First-principles data

Compound; Symmetry; Method; Result
Ba7RhAu3; Cm; r²SCAN; resistivity times mean free path along worst axis 66.3 ×10⁻¹⁶ Ω m²
Rb4Pu3ZrS8; R-3m; r2SCAN+rVV10; "resistivity times mean free path along worst axis 273 ×10⁻¹⁶ Ω m²; spin polarisation of current 100 %"
Y3Mg3Cu2Ga; P-62m; r²SCAN; resistivity times mean free path along worst axis 31.1 ×10⁻¹⁶ Ω m²
La3IrAl3Si2; P-62m; r²SCAN; resistivity times mean free path along worst axis 46.4 ×10⁻¹⁶ Ω m²
CuAl2-type Zr2Rh; -; r²SCAN; resistivity times mean free path along worst axis 12.4 ×10⁻¹⁶ Ω m²
ScCo8; I4/mmm; r²SCAN; "resistivity times mean free path along worst axis 17.6 ×10⁻¹⁶ Ω m²; spin polarisation of current 55 %"
ZrV4Mo5; P4/mmm; r²SCAN; resistivity times mean free path along worst axis 14.6 ×10⁻¹⁶ Ω m²
Mn3Fe3Si2; R3m; r²SCAN; resistivity times mean free path along worst axis 47.7 ×10⁻¹⁶ Ω m²
La2Sc3Ga4; P21/c; r²SCAN; resistivity times mean free path along worst axis 62.6 ×10⁻¹⁶ Ω m²
Ti10RhSb5; I422; r²SCAN; resistivity times mean free path along worst axis 52.0 ×10⁻¹⁶ Ω m²
Ta2W; Cmcm; r²SCAN; resistivity times mean free path along worst axis 9.77 ×10⁻¹⁶ Ω m²
CaNiZnSi2; I-4m2; r²SCAN; resistivity times mean free path along worst axis 14.8 ×10⁻¹⁶ Ω m²
Ti4PdC2; Cmcm; r²SCAN; resistivity times mean free path along worst axis 40.1 ×10⁻¹⁶ Ω m²
TiNi2Ir; P4/mmm; r²SCAN; "resistivity times mean free path along worst axis 16.8 ×10⁻¹⁶ Ω m²; spin polarisation of current -13 %"
Ba8Pd5Au; I-4; r²SCAN; resistivity times mean free path along worst axis 39.4 ×10⁻¹⁶ Ω m²
ScCrIr4Ga2; P4/mmm; r²SCAN; resistivity times mean free path along worst axis 59.6 ×10⁻¹⁶ Ω m²
Ba3InHf2O9; P-3m1; r²SCAN; "resistivity times mean free path along worst axis 43.3 ×10⁻¹⁶ Ω m²; spin polarisation of current -100 %"
Mn2CoAl; P4mm; r²SCAN; "resistivity times mean free path along worst axis 19.5 ×10⁻¹⁶ Ω m²; spin polarisation of current -25 %"
Ra3Np2N6; I4/mmm; r²SCAN; resistivity times mean free path along worst axis 449 ×10⁻¹⁶ Ω m²
MgIn4SnS8; R3m; r²SCAN; resistivity times mean free path along worst axis 92.2 ×10⁻¹⁶ Ω m²
SrAg2ZnGa; Imm2; r²SCAN; resistivity times mean free path along worst axis 23.5 ×10⁻¹⁶ Ω m²
Zr4CuInC2; P-6m2; r²SCAN; resistivity times mean free path along worst axis 49.1 ×10⁻¹⁶ Ω m²
LaPtSn; P-62m; r²SCAN; resistivity times mean free path along worst axis 73.5 ×10⁻¹⁶ Ω m²
ScMg2Rh; P4mm; r²SCAN; resistivity times mean free path along worst axis 19.7 ×10⁻¹⁶ Ω m²